DFT results

CH5NO2 [Pc, monoclinic]; HSE06+D3(BJ); calculated electronic band gap: 6.90 eV
K2SrPb2Se4 [C2/m, monoclinic]; DFT (LDA) (remark: doubtful); directional harmonic mean hole mass ⟨1/mh*⟩⁻¹: 1.000 m_e
Te2Se [R3m, rhombohedral], biaxially strained by +2.4% in the (0001) plane, cell otherwise fixed; MN15; calculated electronic band gap: 1.56 eV
MgAcSnBr [R-3m, rhombohedral]; r2SCAN+D3(BJ); calculated density: 5.696 g/cm³; mean NN distance: 3.074 Å; unit cell dimension a: 4.805 Å; c-axis length: 39.36 Å; mean distance between the tin site and the 7 closest atoms: 3.092 Å
YGa [Cmcm], on the lattice of YSi; DFT-PBEsol; density of states N(E) averaged over approximately EF ± 0.2 eV: 0.808 states/eV per atom; Fermi velocity averaged over the Fermi surface: 3.079 10⁵ m/s
Y3NiAl4 [Im-3m, cubic]; DFT-PBEsol; density of states N(E) averaged over approximately EF ± 0.4 eV: 0.782 states/eV per atom; Γ-point frequency of the computational cell's topmost phonon branch: 312.5 cm⁻¹
RuPd2NiGe2 [P-4m2, tetragonal]; MS2; calculated electronic band gap: 0.00 eV
ScCo3B [Pm-3m, cubic]; BEEF-vdW; V/N: 11.6 Å3/atom